- HfPd3 (space group Pm-3m, No. 221), neutral vacant Pd site (Va(Pd)), Hf-rich environment, 32 atoms per supercell: MS-PBEl (remark: doubtful: it includes the strain energy of another functional's geometry) E_form 1.35 eV